Calculations on SnGeSi4N8 [Pm] ((001) biaxial strain, ε = +1.5%) with GFN1-xTB (tight binding) yield an effective mass of electrons of 1.41 mₑ.

Calculations on W4S7Te [Cm] (under uniaxial strain of +1.6% in the [100] direction) with GFN1-xTB (tight binding) yield an effective mass of electrons of 0.97 mₑ.

Calculations on ZrSi5N8 [I-4] with GFN1-xTB (tight binding) yield an effective mass of electrons of 4.14 mₑ.

With DFT (PBE), we obtain for YNbO4 [P-4m2] (remark: doubtful) an effective mass of electrons of 0.63 mₑ.

Calculations on SnSiO4 [P2] with DFT (PBE) yield an effective mass of electrons of 0.51 mₑ.

With PBE+D3(BJ), we obtain for Bi2Hg3S2Cl8 [C2/m] an effective mass of electrons of 1.51 mₑ.

Calculations on Ti3HfO8 [Immm] ((001) biaxial strain, ε = +3.6%) with GFN1-xTB (tight binding) yield an effective mass of electrons of 1.51 mₑ.

With PBEsol+D3(BJ), we obtain for AsI3 [R-3] an effective mass of electrons of 0.68 mₑ.

Calculations on SrAl2TiO6 [R32] (at 5 GPa) with rSCAN (remark: doubtful) yield an effective mass of electrons of 1.90 mₑ.

Calculations on Bi2AgS3Br [P21/m] (under uniaxial strain of +2.4% in the [100] direction, other dimensions fixed) with DFT (PBEsol) yield an effective mass of electrons of 0.28 mₑ.

With DFT (r2SCAN), we obtain for h-BN [P63/mmc] an effective mass of electrons of 0.55 mₑ.

With DFT (PBE), we obtain for ZnMg2O3 [C2/m] ((001) biaxial strain, ε = +0.75%) an effective mass of electrons of 0.29 mₑ.

Calculations on rutile TiO2 ((001) biaxial strain, ε = +3%) with GFN1-xTB (tight binding) (remark: doubtful) yield an effective mass of electrons of 1.18 mₑ. As measured, unstrained TiO2 (anatase, I41/amd) has an electron mass of 1 m_e (smallest effective mass, slightly oxygen-deficient).

Calculations on a sheet of PbS with PW91 yield an effective mass of electrons of 0.16 mₑ.

With DFT (PBEsol), we obtain for Al3In5N8 [C2/m] ((010) plane strained biaxially by +1%, remaining dimensions unchanged) an effective mass of electrons of 0.14 mₑ.

Calculations on GeF2 [P212121] (under uniaxial strain of +4.5% in the [001] direction) with DFT (PBE) yield an effective mass of electrons of 1.13 mₑ.